First-principles data

Within HSE06, the P_C–Sc_Si center in 4H-carborundum (space group P6₃mc) (4H polytype, charge +1, spin 1/2, on the quasi-cubic site of C and the quasi-cubic site of Si, about Cs symmetry, nucleus: Sc with 4 C at 2.07 to 2.37 Å and 1 P at 2.43 Å, part of the defect, 2.14 Å from the atom with the most spin) (remark: transition-metal guests' couplings missed their lab check) is found to have a principal ⁴⁵Sc hyperfine value (smallest in size) of 11.7 MHz, a principal ⁴⁵Sc hyperfine value (middle in size) of 16.3 MHz, a principal ⁴⁵Sc hyperfine value (largest in size) of 111 MHz and a core-polarization part of the isotropic ⁴⁵Sc hyperfine coupling of -13.9 MHz.